Simulation summary

tetragonal AlN₂Sc [P4/mmm, no. 123]; MACE-MPA-0 (machine-learned potential); volume: 10.2 Å³/atom
InGa2AlP4 [Amm2], -1% biaxial strain in the (100) plane; GFN1-xTB (tight binding); energy relative to the unstrained cell: 1.949 meV/atom; mean in-plane stress, positive in tension: -1.377 GPa
monoclinic MgPdTe₄ [P2₁/c, no. 14]; DFT-LDA (remark: doubtful: it includes the strain energy of another functional's geometry); formation energy: -0.37 eV/atom
monoclinic Ge₄SSe₂Te [Pm, no. 6]; rVV10; shortest distance from Te to its first shell of neighbours: 2.782 Å; longest distance from Te to its first shell of neighbours: 2.863 Å
beta-germanium nitride, (0001)-plane biaxial strain: +1.5%; r2SCAN meta-GGA (remark: doubtful: it includes the strain energy of another functional's geometry); energy relative to the unstrained cell: 1.952 meV/atom
BaFe9Ge2 [I41/amd]; DFT (PBE); formation energy: 0.10 eV/atom
Pb2SnHfO6 [R3m]; SevenNet-l3i5 (machine-learned potential); formation energy: -1.98 eV/atom
cubic AgCu₂Sn [Fm3̄m, no. 225], (001)-plane biaxial strain: +1.5%; WC; density of states within about 0.2 eV of the Fermi level: 0.215 states/eV per atom; mean Fermi velocity: 12.29 10⁵ m/s; energy relative to the unstrained cell: 0.933 meV/atom; mean in-plane stress, positive in tension: 0.581 GPa